First-principles data

At the LAK on r2SCAN geometries level, a Ga atom (bonded to 4 O; 3.87 Å from the defect) at an O vacancy (charge 0; the missing O was bonded to 2 In and 1 Zn; nearest metals Zn at 1.6 Å, In at 1.9 Å, In at 1.9 Å, Ga at 3.3 Å and Zn at 3.6 Å) in a-InGaZnO4 (cooling rate 3 K/ps) (remark: such values missed their lab check; a learned potential made the glass) shows a quadrupole coupling C_Q of ⁷¹Ga of -10.3 MHz.